Computed values

Task: estimate the r2SCAN result for ScHf2Zn9 [R-3m].
Answer: resistivity times mean free path along worst axis 15.8 ×10⁻¹⁶ Ω m² and spin polarisation of current -3 %